Calculated properties

* intermetallic V4Ru2Pt3 (#139): r2SCAN meta-GGA magnetic moment 0.03 μB per atom
* rubidium lanthanum iridium silicide RbLaIr4Si4 (#123): r2SCAN meta-GGA magnetic moment 0.00 μB per atom
* Ge1 Mo1 O6 Ta1 (#102): r2SCAN+U+rVV10 magnetic moment 0.00 μB per atom
* KLu2CuSe4 (Cmcm): r2SCAN+rVV10 magnetic moment 0.00 μB per atom
* Tm2V61C60H3 (C2/m): r2SCAN meta-GGA (remark: 4f moments left out) magnetic moment 0.00 μB per atom
* orthorhombic BiSbSe3 (#62): vdW-DF-cx magnetic moment 0.00 μB per atom
* K2CuAs (Cmcm): r2SCAN+rVV10 magnetic moment 0.00 μB per atom
* calcium magnesium tungstate (#146): HSE06 hybrid DFT magnetic moment 0.00 μB per atom